Simulation summary

Crystal & Space group & Theory & Remark & Result \\
\hline
La3CuAg2 & Cmmm & DFT (r2SCAN) & - & per-atom electron population of the occupied Ag(4d) states 9.7; barycentre of the filled part of the Ag 4d band referenced to the Fermi energy -5.08 eV \\
La$_4$YSc intermetallic & Cmmm, orthorhombic & DFT (r2SCAN) & metallic, and in good metals electrons carry most of the heat & K/μ 1.50; longitudinal elastic wave velocity (v$_l$) 3.14 km/s; sound velocity v$_T$ (shear mode) 1.86 km/s; Debye-averaged speed of sound 2.06 km/s; Debye temperature θ$_D$ 188 K; theoretical minimum κ$_L$ 0.36 W/m·K \\
MgTi$_4$GaN$_2$ (magnesium titanium gallium nitride) & P$\bar{6}$m2, hexagonal & DFT (r2SCAN) & - & wavelength of the reflectance dip 580 nm; R$_{min}$ at the reflectivity dip 47 % \\
C$_{11}$H$_{10}$O$_3$ & P2$_1$, monoclinic & r²SCAN+rVV10 & - & distance to the convex hull 234 meV/atom; E$_{coh}$ 5.08 eV per atom; mass density 1.43 g cm⁻³ \\
ScNiAs (scandium nickel arsenide) & Pnma, orthorhombic & DFT (r2SCAN) & - & Im ε$_{inter}$ at ħω = 0.5 eV 17; Im ε$_{inter}$ at ħω = 0.75 eV 18; Im ε$_{inter}$ at ħω = 1 eV 24; Im ε$_{inter}$ at ħω = 1.25 eV 23; Im ε$_{inter}$ at ħω = 1.5 eV 24; Im ε$_{inter}$ at ħω = 2 eV 22 \\
NbVO4 & I41md & r²SCAN+U & - & Bader volume averaged over Nb sites 8.9 Å³; Bader volume averaged over V sites 7.9 Å³; Bader volume averaged over O sites 12.4 Å³ \\
YAlSn intermetallic & Cmcm, orthorhombic & DFT (r2SCAN) & metallic, and in good metals electrons carry most of the heat & K/μ 1.78; longitudinal elastic wave velocity (v$_l$) 4.78 km/s; sound velocity v$_T$ (shear mode) 2.71 km/s; Debye-averaged speed of sound 3.01 km/s; Debye temperature θ$_D$ 313 K; theoretical minimum κ$_L$ 0.69 W/m·K \\
Ba$_7$AuBi$_2$O$_2$ (barium gold bismuth oxide) & I4/mmm, tetragonal & r²SCAN+rVV10 & - & theoretical energy gap 0.00 eV \\
TiNi$_6$Al intermetallic & P4/mmm, tetragonal & DFT (r2SCAN) & - & Ti local moment -0.08 μB \\
Y$_2$Au$_3$Zn$_9$ intermetallic & Cmcm, orthorhombic & DFT (r2SCAN) & - & worst-axis ρ$_{0λ}$ 20.6 ×10⁻¹⁶ Ω m² \\
tetragonal NdCu9Sn4 & No. 140 & DFT (r2SCAN) & - & EFG V$_{zz}$ (Sn) 11.2 ×10²¹ V/m²; tin electric field gradient (EFG) asymmetry parameter 0.47 \\
Rb3Sr2PaS6 & C2/m & r²SCAN+rVV10 shifted to the HSE06 gap & - & long-wavelength limit of the optical refractive index n$_∞$ 2.04; clamped-ion dielectric permittivity ε(∞) 4.16; refractive index at a wavelength of 589 nm 2.12; zero-frequency electronic birefringence Δn(0) 0.045; birefringence at 589 nm 0.056; constringence 16 \\